First-principles data

With GGA-PBEsol, we obtain for a (100)-oriented tetragonal strontium cobalt tungstate surface (5.5 Å film) (remark: not the ground state) an ionization potential of 4.5 eV.
Calculations on an ultrathin sheet of orthorhombic AgPbI3 [Cmc21, no. 36] (2 layers) with HSE06+D3(BJ) yield an ionization potential of 6.8 eV.
Calculations on a (010)-oriented orthorhombic Cu2SiS2Se surface [Imm2, no. 44] (22.0 Å film) with HSE06 hybrid DFT yield an ionization potential of 5.3 eV.
With GGA-PBEsol, we obtain for the (11-20) surface of InAl2BAs4 [R3m] (7.9 Å film) an ionization potential of 5.0 eV.
Calculations on a (11-20)-oriented rhombohedral Ba2AuP surface [R3m, no. 160] (11.4 Å film) with GGA-PBEsol yield an ionization potential of 2.9 eV.
Calculations on the (11-20) surface of BaSbAsO6 [P312] (10.3 Å film) with GGA-PBEsol yield an ionization potential of 7.0 eV.
Calculations on a (11-20)-oriented rhombohedral La2RuAlO6 surface [R-3, no. 148] (11.1 Å film) with r2SCAN+D3(BJ)-ATM yield an ionization potential of 4.3 eV.
With r2SCAN+SOC, we obtain for a (11-20)-oriented rhombohedral AlBiS2 surface [R-3m, no. 166] (7.0 Å film) an ionization potential of 5.1 eV.
With r2SCAN meta-GGA, we obtain for a (001)-oriented monoclinic ordered In0.5Al0.5Se surface [C2/c, no. 15] (17.2 Å film) an ionization potential of 5.0 eV.
With HISS, we obtain for the (001) surface of pyrite-type FeTe2 [Pa-3] (9.3 Å film) (remark: doubtful: this k-mesh is coarse for a metal) an ionization potential of 6.0 eV.
With r2SCAN meta-GGA, we obtain for the (010) surface of InAl4P2As3 [Cm] (4.0 Å film) an ionization potential of 5.9 eV.
With HSE06+D3(BJ), we obtain for an ultrathin sheet of monoclinic Ti2VSn2S10 [C2/m, no. 12] (2 layers) (remark: doubtful: this k-mesh is coarse for a metal) an ionization potential of 6.7 eV.
With GGA-PBEsol, we obtain for the (10-10) surface of Ga6SbAs5 [P31m] (18.2 Å film) an ionization potential of 4.8 eV.
Calculations on a (110) surface slab of Pb3S2I2 (about 12 Å thick (on the ordered crystal's own axes), with Sr for the outermost Pb) with HSE06 hybrid DFT yield an ionization potential of 6.1 eV.
Calculations on a (010)-oriented monoclinic Sn3Ge2Si surface [Cm, no. 8] (6.4 Å film, hydrogen-capped) with r2SCAN meta-GGA yield an ionization potential of 4.8 eV.
Calculations on a (11-20)-oriented trigonal RaPbTeO6 surface [P312, no. 149] (11.0 Å film) with r2SCAN meta-GGA (remark: doubtful: the cell isn't fully relaxed) yield an ionization potential of 7.1 eV.